Within r2SCAN meta-GGA, NaLiSr2H6 in P21/c is found to have a formation energy of -0.51 eV per atom.